{"compound": "gas-phase dissociative ionization e⁻ + Al(vinyl)Cl → Al(vinyl) + Cl⁺ + 2 e⁻", "method": "B2GP-PLYP-D3(BJ)//ωB97X-D3(BJ)", "remark": "not checked against measurements", "thermochemical onset at 0 K [eV]": 16.47}
{"compound": "gas-phase ion-pair formation e⁻ + HMe-amd → Me-amd⁺ (rearranged) + H⁻ + e⁻", "system": "parent molecule: N,N'-dimethylacetamidine", "method": "PBE0-D3(BJ)//ωB97X-D3(BJ)", "remark": "not checked against measurements", "thermochemical onset at 0 K [eV]": 11.50}
{"compound": "reaction TiCl3(OSiH3)(g) + e⁻ → TiCl3⁺(g) + SiH3O(g) + 2e⁻", "method": "CCSD(T)//ωB97X-D3(BJ)", "remark": "not checked against measurements; some of this molecule's thresholds have a large triples correction", "thermochemical onset at 0 K [eV]": 13.84}
{"compound": "gas-phase DEA reaction CF3CF=CH2 + e⁻ → CH2CFCF2 + F⁻", "system": "parent molecule: 2,3,3,3-tetrafluoropropene", "method": "CCSD(T)//ωB97X-D3(BJ)", "remark": "not checked against measurements", "thermochemical onset at 0 K [eV]": 1.72}
{"compound": "Ir(CO)⁻ + NH3 channel of dissociative attachment to Ir(CO)(NH3) in the gas phase", "method": "ωB97M-V//ωB97X-D3(BJ)", "remark": "not checked against measurements; unsure, as CCSD(T) disagrees; includes a large, rough spin-orbit shift", "thermochemical onset at 0 K [eV]": 0.87}
{"compound": "dissociative electron capture by gaseous GeF3Br to give GeF2Br⁻ and atomic fluorine", "method": "ωB97M-V//ωB97X-D3(BJ)", "remark": "not checked against measurements", "thermochemical onset at 0 K [eV]": 1.26}
{"compound": "gas-phase electron-impact dissociative ionization SbI + e⁻ → I⁺ + Sb + 2e⁻", "method": "CCSD(T)//ωB97X-D3(BJ)", "remark": "not checked against measurements", "thermochemical onset at 0 K [eV]": 12.16}
{"compound": "the gas-phase dissociative ionization e⁻ + NHSiMe3 → (CH3)2SiNH⁺ + CH3 + 2 e⁻", "system": "parent molecule: trimethylsilylaminyl radical", "method": "r2SCAN-D4//ωB97X-D3(BJ)", "remark": "not checked against measurements", "thermochemical onset at 0 K [eV]": 9.86}